Simulation summary

formula & space group & theory & remark & relative energy vs. R$\bar{3}$m ordering [meV atom⁻¹] \\
\hline
ordered SnS$_{0.5}$Se$_{0.5}$ & #74 & PBEsol & doubtful: it includes the strain energy of another functional's geometry & 5.620 \\
ordered TlCl$_{0.5}$Br$_{0.5}$ & #123 & TPSS & doubtful: it includes the strain energy of another functional's geometry & 5.681 \\
ordered Hf$_{0.5}$Zr$_{0.5}$C & #227 & PET-OMat-S (machine-learned potential) & - & -0.030 \\
SnGeTe2 & Imma & PET-OMAD-S (machine-learned potential) & - & 11.04 \\
HfWC$_{2}$ & #227 & PET-OMAD-S (machine-learned potential) & - & -0.666 \\
ordered Sc$_{0.5}$In$_{0.5}$N & #123 & r2SCAN & - & 30.47 \\
ScGaN2 & P4/mmm & PBEsol & - & 59.00 \\
L10 NiFe & P4/mmm & SevenNet-0 (machine-learned potential) & - & -41.08 \\
ordered Mg$_{0.5}$Zn$_{0.5}$O & #123 & r2SCAN & - & -2.256 \\
RhCo & Imma & r2SCAN & doubtful: it includes the strain energy of another functional's geometry & 223.2 \\
ordered Sr$_{0.5}$Ca$_{0.5}$F$_{2}$ & #74 & PET-MAD-S 1.6 (machine-learned potential) & - & -0.036 \\
TiCrC2 & P4/mmm & PBE & doubtful & 64.14 \\